{"compound": "Hf6OsBi2", "space_group": "P-62m, hexagonal", "method": "r2SCAN meta-GGA", "density [g/cm³]": 14.13, "energy above competing phases [meV/atom]": 9, "cohesive energy [eV/atom]": 5.95, "states at Fermi level [per eV per atom]": 0.58}
{"compound": "Mg3HgO4", "space_group": "Pmn21, orthorhombic", "method": "r2SCAN meta-GGA", "density [g/cm³]": 5.36, "energy above competing phases [meV/atom]": 128, "cohesive energy [eV/atom]": 4.32}
{"compound": "ErCrO3", "space_group": "Pnma", "method": "r2SCAN meta-GGA", "density [g/cm³]": 8.30, "energy above competing phases [meV/atom]": -53}
{"compound": "La2InTe", "space_group": "P4/mmm, tetragonal", "method": "r2SCAN meta-GGA", "density [g/cm³]": 6.90, "energy above competing phases [meV/atom]": 164, "cohesive energy [eV/atom]": 4.23, "states at Fermi level [per eV per atom]": 0.73}
{"compound": "ReIr", "space_group": "P-6m2, hexagonal", "method": "r2SCAN meta-GGA", "density [g/cm³]": 21.92, "energy above competing phases [meV/atom]": 107, "cohesive energy [eV/atom]": 7.54, "states at Fermi level [per eV per atom]": 0.64}
{"compound": "Ca7SbSi8Te8O48", "space_group": "P1, triclinic", "method": "r2SCANh", "density [g/cm³]": 4.72, "energy above competing phases [meV/atom]": 70}
{"compound": "MgZr3N", "space_group": "Pmn21", "method": "r2SCAN meta-GGA", "density [g/cm³]": 5.50, "energy above competing phases [meV/atom]": 153, "cohesive energy [eV/atom]": 5.40, "states at Fermi level [per eV per atom]": 0.68}
{"compound": "TbRhH3", "space_group": "Cmcm, orthorhombic", "method": "r2SCAN meta-GGA", "density [g/cm³]": 8.72, "energy above competing phases [meV/atom]": -66, "states at Fermi level [per eV per atom]": 0.10}
{"compound": "Y5NiS4", "space_group": "C2/m, monoclinic", "method": "r2SCAN+rVV10", "density [g/cm³]": 4.94, "energy above competing phases [meV/atom]": 22, "cohesive energy [eV/atom]": 5.81, "states at Fermi level [per eV per atom]": 0.49}
{"compound": "epsilon-dititanium nitride", "space_group": "P42/mnm, tetragonal", "method": "r2SCAN meta-GGA", "density [g/cm³]": 4.95, "energy above competing phases [meV/atom]": -50, "cohesive energy [eV/atom]": 6.18, "states at Fermi level [per eV per atom]": 0.45, "expt.": "density 4.91 g/cm³ (X-ray density)"}
{"compound": "OsMo7Se16", "space_group": "P1, triclinic", "system": "no spin", "method": "r2SCAN+rVV10", "density [g/cm³]": 7.11, "cohesive energy [eV/atom]": 4.54}
{"compound": "K2TeSe2", "space_group": "Cmc21, orthorhombic", "method": "r2SCAN+rVV10", "density [g/cm³]": 3.86, "energy above competing phases [meV/atom]": -47, "cohesive energy [eV/atom]": 2.93}
{"compound": "dihafnium silicide (Hf2Si)", "space_group": "I4/mcm, tetragonal", "method": "DFT-LDA", "density [g/cm³]": 12.05, "energy above competing phases [meV/atom]": -63, "states at Fermi level [per eV per atom]": 0.41, "expt.": "density 11.7 g/cm³ (tetragonal, calculated from lattice constants)"}
{"compound": "Y2PdGe", "space_group": "P21/m", "method": "r2SCAN meta-GGA", "density [g/cm³]": 6.44, "energy above competing phases [meV/atom]": 6, "cohesive energy [eV/atom]": 5.04, "states at Fermi level [per eV per atom]": 0.16}
{"compound": "In3Se4", "space_group": "C2/m", "method": "r2SCAN+rVV10", "density [g/cm³]": 5.84, "energy above competing phases [meV/atom]": 32, "cohesive energy [eV/atom]": 3.31}
{"compound": "Ho5Os2Te2", "space_group": "Cmcm, orthorhombic", "method": "r2SCAN meta-GGA", "density [g/cm³]": 9.74, "energy above competing phases [meV/atom]": 125, "states at Fermi level [per eV per atom]": 0.38}